Simulation summary

formula  symmetry  method  result
tetragonal ordered Ba0.5Sr0.5PbO2  P4/mmm  HSE06 hybrid DFT  electron band mass 0.18 m_0
Ba4SiGeS4Se4  Pm  DFT (PBEsol)  average ε∞ 5.641; mean long-wavelength refractive index 2.375
monoclinic CsAlTe2  C2/c  r2SCAN meta-GGA  lowest zone-center optical phonon frequency (negative if imaginary) 22.44 cm⁻¹; average ε∞ 4.311; mean long-wavelength refractive index 2.076
tetragonal Pt4Cu  I4/m  r2SCAN meta-GGA  lattice parameter a 6.132 angstrom; cell parameter along the c axis 3.889 angstrom; density 19.16 g/cm3; mean nearest-neighbour (NN) spacing 2.701 angstrom